heavily doped AlSb (F-43m) with 3.12% substitution of Al by Zn ([Zn] = 5.4×10²⁰ cm⁻³), neutral dopants in a periodic supercell, lattice constants fixed at the undoped r2SCAN+rVV10 values, without SOC | DFT-r2SCAN (remark: not checked against measurements) | Fermi level below the valence band edge: 0.168 eV | Fermi level below the conduction band edge: 1.601 eV